{"compound": "PtHf4S8TeSe", "system": "atomically thin sheet", "method": "MACE-MPA-0 (machine-learned potential)", "remark": "doubtful: the cell and its end members may not have kept one structure", "mixing energy relative to isostructural Hf4PtS8Se2 and Hf4PtS8Te2 sheets [meV per atom]": -2.549}